Calculated properties

Ba2CrN3 [Cmce]; r2SCAN; formation energy per atom: -1.00 eV per atom
Ba2PI [#166]; r2SCAN; theoretical density: 4.40 g/cm³; energy above the convex hull of competing phases: -89 meV atom⁻¹; cohesive energy of the solid: 3.89 eV per atom; vs experiment: density = 4.48 g/cm³ (anti-α-NaFeO2 type)
MgTlAs [#129], (001) slab; optB86b-vdW; γ_surf: 0.35 J m-2
Sc2InN [#194], nonmagnetic calculation; r2SCAN; formation energy per atom: -1.25 eV per atom
Rh2Cu [#164]; r2SCAN; theoretical density: 11.37 g/cm³; energy above the convex hull of competing phases: 31 meV atom⁻¹; cohesive energy of the solid: 4.89 eV per atom; DOS at E_F: 1.04 per eV per atom
Ti6PtSb [#200], (211) slab; r2SCAN; γ_surf: 1.92 J m-2
Ti2GeO6 [#72]; r2SCAN+U; calculated energy band gap: 4.50 eV
WC-type tantalum nitride, Ne in an interstitial position (Ne_i); r2SCAN; binding energy of a single interstitial Ne atom: -10.77 eV; excess volume of the cell with one added Ne atom over the pristine cell: 12.5 Å^3; Δμ_tot of the cell upon incorporation of a single Ne atom: 0.00 Bohr magnetons